Simulation summary

NaO3 [No. 44], (100) face, t_film = 9.3 Å / LDA (remark: doubtful: the cells may differ in a second way, such as a distortion that only some of them made, so their differences needn't come from the stated change) / electronic DOS in a window of about ±0.2 eV centered on the Fermi energy: 0.442 states/eV per atom
Ba3CaMg [Cmcm], (010) surface, 12.1 Å film / r²SCAN / electronic DOS in a window of about ±0.2 eV centered on the Fermi energy: 1.500 states/eV per atom
InZr2 [No. 12] / optB88-vdW (remark: doubtful: it includes the strain energy of another functional's geometry) / formation energy from the elements: -0.22 eV per atom
layered perovskite VSr2O4 / PBEsol+DMFT / highest long-lived on-site d-electron moment in the paramagnetic (PM) phase: 0.681 Bohr magnetons / maximum instantaneous local moment of a d shell: 1.574 Bohr magnetons
NbAs2 [No. 12], Zn on the As site (8-fold site), substitution level 1/24 / r²SCAN / a-axis length: 9.399 Å / b: 3.427 Å / lattice parameter c: 7.792 Å / average distance from the dopant site to its 8 nearest neighbors: 2.938 Å / change in cell volume per atom: -0.106 %
CuCo2Ta [No. 123], neutral Ta-on-Co antisite defect, 32-atom supercell / GGA-PBEsol / electronic DOS in a window of about ±0.4 eV centered on the Fermi energy: 0.509 states/eV per atom
AlNiHf [No. 189], Au on the Ni site (6-fold site), substitution level 1/9 / r²SCAN / electronic DOS in a window of about ±0.4 eV centered on the Fermi energy: 0.408 states/eV per atom
CaLaAl2Si2 [P-3m1] / LDA / electronic DOS in a window of about ±0.4 eV centered on the Fermi energy: 0.444 states/eV per atom